Computed values

Sn4Te4SeS (P2/m) by LDA (remark: doubtful: it includes the strain energy of another functional's geometry) -> energy of mixing from Sn2Te2Se and Sn2Te2S in the R-3m structure 2.266 meV/atom